Formula  Case  Method  Remark  Gibbs energy of the product complex relative to the separated reactants (25 °C) [kJ/mol]
Si-N bond scission by aqueous H₃PO₄ in Si(NH₂)(OH)₂-NHSiH₃ (a model cluster for Si3N4)  3 further explicit waters, etchant at 1 mol/L, associative path  PBE0-D3(BJ)/SMD//B3LYP-D4  this method missed its lab check  -35.0
the aqueous cleavage of the Si-N bond of Si(NH2)2F-NHSiH3 (a cluster model of silicon nitride) by HF2⁻  no further explicit waters, etchant at 1 mol/L, associative path  ωB97M-V/C-PCM//B3LYP-D4  this method missed its lab check; with so few waters the separated reactants lie too high, so the etchant seems too reactive  -48.5
the aqueous cleavage of the Ge-Si bond of Ge(SiH3)(OH)2-SiH3 (a cluster model of SiGe) by HF2⁻  no further explicit waters, etchant at 1 mol/L, associative path  ωB97M-V/C-PCM//B3LYP-D4  this method missed its lab check; with so few waters the separated reactants lie too high, so the etchant seems too reactive  -44.8
Sn–O bond-breaking reaction of NH₃ with the Sn(CH₃)(OH)₂-OSn(OH)₂CH₃ cluster (Sn-oxo photoresist model) in water  3 further explicit waters, etchant at 1 mol/L, a path on which the metal first binds the new group  r2SCAN-D4/SMD//B3LYP-D4  this method missed its lab check; includes the metal's uptake of water; the metal may hold too few waters; forms with a further bridge, which can be much lower, were left out  -16.4
OH⁻-mediated Si–Ge bond scission in the SiGe model cluster SiH₂(OH)-Ge(GeH₃)₃ in water  3 further explicit waters, etchant at 1 mol/L, associative path  LC-ωPBE-D3(BJ)/SMD//B3LYP-D4  this method missed its lab check  -69.1
Al–Sb bond cleavage in Al(OH)₂(H₂O)-SbH₂ (a cluster model of AlSb) by HBr in aqueous solution  3 further explicit waters, etchant at 1 mol/L, its parts already together, a path on which the metal first binds the new group  PBE0-D3(BJ)/SMD//B3LYP-D4  this method missed its lab check; includes the metal's uptake of water; the metal may hold too few waters  -67.8
aqueous cleavage of the Si-N bond of Si(NH2)3-NH2 (a cluster model of silicon nitride) by HO2⁻ (keeping its O-O bond)  3 further explicit waters, etchant at 1 mol/L, associative path  r2SCAN-D4/SMD//B3LYP-D4  this method missed its lab check  -42.2
aqueous cleavage of the Si-Si bond of SiH(OH)-SiH2 in the ring SiH(OH)(SiH2)3 (a cluster model of amorphous silicon) by HF2⁻  3 further explicit waters, etchant at 1 mol/L, associative path  ωB97M-V/SMD//B3LYP-D4  this method missed its lab check  -150.9
HF₂⁻-mediated Si–N bond breaking in the Si(NHSiH₃)₂F-NHSiH₃ cluster model of silicon nitride in water  3 further explicit waters, etchant at 1 mol/L, associative path  ωB97M-V/C-PCM//B3LYP-D4  this method missed its lab check  -38.2
the aqueous cleavage of the Si-N bond of Si(NH2)3-NHSi(NH2)3 (a cluster model of silicon nitride) by water  3 further explicit waters, in pure water, associative path  PBE0-D3(BJ)/SMD//B3LYP-D4  this method missed its lab check  -52.5
the aqueous cleavage of the Si-Si bond of SiH(OH)-SiH2 in the ring SiH(OH)(SiH2)4 (a cluster model of amorphous silicon) by HF2⁻  3 further explicit waters, etchant at 1 mol/L, associative path  r2SCAN-D4/SMD//B3LYP-D4  this method missed its lab check  -101.4
Si–N bond cleavage by H₃PO₄ together with H₃O⁺ in the silicon nitride cluster model SiF₃-N(SiH₃)₂ in aqueous solution  3 further explicit waters, etchant at 1 mol/L, its parts already together, associative path  ωB97M-V/C-PCM//B3LYP-D4  this method missed its lab check  5.2
Ta–O bond cleavage in TaO(OH)₂-OTaO(OH)₂ (a cluster model of Ta₂O₅) by HF in aqueous solution  3 further explicit waters, etchant at 1 mol/L, a path on which the metal first binds the new group  ωB97M-V/C-PCM//B3LYP-D4  this method missed its lab check; includes the metal's uptake of water; the metal may hold too few waters; forms with a further bridge, which can be much lower, were left out  -119.6